DFT results

ordered CdTe$_{0.75}$Se$_{0.25}$ (P$\bar{4}$3m, #215), -3% isotropic strain within the (111) plane
functional: LDA
energy relative to the unstrained structure: 15.34 meV atom⁻¹
average in-plane stress (tensile positive): -2.527 GPa

CuAl (P2$_1$/m, #11), -2% isotropic strain within the (010) plane
functional: PET-MAD-S 1.6 (machine-learned potential)
energy relative to the unstrained structure: 5.722 meV atom⁻¹
average in-plane stress (tensile positive): -3.457 GPa

Cu2Ti3TeP6O24 (R3), +3% biaxial strain in the (0001) plane, other dimensions held
functional: r²SCAN
energy relative to the unstrained structure: 18.80 meV atom⁻¹
average in-plane stress (tensile positive): 7.451 GPa

TiZr$_2$HfO$_8$ (Pm, #6), +2.4% biaxial strain in (001), no Poisson relaxation
functional: PET-MAD-S 1.6 (machine-learned potential)
energy relative to the unstrained structure: 12.13 meV atom⁻¹
average in-plane stress (tensile positive): 6.622 GPa

Ge2BiSbTe5 (Cm), +2% biaxial strain in the (010) plane
functional: PBE
energy relative to the unstrained structure: 3.944 meV atom⁻¹
average in-plane stress (tensile positive): 0.877 GPa

6H-SiC (P63mc), -1% biaxial strain in the (10-10) plane
functional: PET-OMat-S (machine-learned potential)
energy relative to the unstrained structure: 3.583 meV atom⁻¹
average in-plane stress (tensile positive): -5.547 GPa

zinc sulfide (ZnS) (P6$_3$mc, #186), +4.5% biaxial strain in (0001), no Poisson relaxation
functional: Stillinger-Weber (force field)
energy relative to the unstrained structure: 39.22 meV atom⁻¹
average in-plane stress (tensile positive): 7.103 GPa

Zn$_3$Cd$_2$MgSe$_6$ (P31m, #157), ε_[1$\bar{1}$00] = +1.2%, uniaxial
functional: PBEsol
remark: doubtful: it includes the strain energy of another functional's geometry
energy relative to the unstrained structure: -0.618 meV atom⁻¹